* CrB-type scandium monosilicide: r2SCAN meta-GGA calculated density 3.35 g/cm³, ΔE vs. competing phases -78 meV/atom, cohesive energy of the solid 5.22 eV/atom, DOS(EF) 0.49 per eV per atom [measured: density 3.363 g/cm³ (X-ray)]